Simulation summary

a C vacancy near the interface of SiO2 on 4H-SiC(11-20), 0.7 Å into the 4H-SiC from interface 1, at a site bonded to 4 Si by HSE06 hybrid DFT (remark: one site in one model; the defect moves or rebonds away from this site; includes a wider rearrangement of the stack; this method missed its lab check; includes rebonding) → ε_vert(-1 → 0) − E_VBM of 4H-SiC 1.44 eV, ionic relaxation energy in charge state 0 after a vertical transition from charge state -1 1.44 eV, ΔQ = (Σ mi ΔR_i²)^½ between charge states 0 and -1 10.5 amu^½ Å